We ran HISS on a Tc atom occupying a Ga lattice site in beta-Ga2O3 (space group C2/m) (on the Ga site with 6 O neighbours at a mean 2.00 Å, net spin 1 μB at charge +3 and 2 μB at charge +2, in a metastable form at charge +3) (remark: the host also self-traps holes; such values missed their lab check) and found that its Franck-Condon photoionization energy for hole release from charge +3 is 1.56 eV.